First-principles data

Compound, Symmetry, Functional, Result
SrGa2GeN4, I-42m, r²SCAN, computed minimum direct band gap 1.31 eV
Co1 S6 Ta2, P21/m, r2SCAN+rVV10, computed minimum direct band gap 0.17 eV
Ge1 O6 Ru1 Ti1, P21/c, r²SCAN, computed minimum direct band gap 0.97 eV
Li1 Mg2 Na1 P2, F-43m, r2SCANh, computed minimum direct band gap 2.44 eV; mass density 2.00 g/cc; E_hull (compound itself excluded from the hull) 65 meV/atom
Al2 Mg1 Se3 Te1, Pnma, HSE, computed minimum direct band gap 2.28 eV
Li(CF4)3(PF6), P-1, r2SCAN+rVV10, computed minimum direct band gap 8.95 eV
F8 H2 Mo1, P1, r²SCAN, computed minimum direct band gap 4.02 eV
orthorhombic Li2NiO2, -, r2SCANh, computed minimum direct band gap 3.20 eV; mass density 3.80 g/cc; E_hull (compound itself excluded from the hull) 30 meV/atom
B1 Fe1 Se3, Pnma, r2SCAN+rVV10, computed minimum direct band gap 1.13 eV
B1 Cl1 K4 N2, C2/m, r²SCAN, computed minimum direct band gap 2.15 eV
Cl6 Hg1 Re1, P-31c, HSE, computed minimum direct band gap 2.56 eV
MnWO4(SeO3), P-3, HSE06+D3, computed minimum direct band gap 1.08 eV; mass density 5.61 g/cc
Sc3Al2B3O12, Ia-3d, r²SCAN, computed minimum direct band gap 3.54 eV
Gd1 O4 Ru1, Pca21, HSE, computed minimum direct band gap 2.66 eV; computed band-gap energy (incl. SOC) 2.60 eV; mass density 6.78 g/cc; E_hull (compound itself excluded from the hull) 103 meV/atom
F1 Li1 Mn1 Mo1 O4, P-1, HSE, computed minimum direct band gap 3.38 eV; computed band-gap energy (incl. SOC) 3.38 eV
Mo1 Rb4 S5, P21, HSE, computed minimum direct band gap 1.14 eV; computed band-gap energy (incl. SOC) 1.02 eV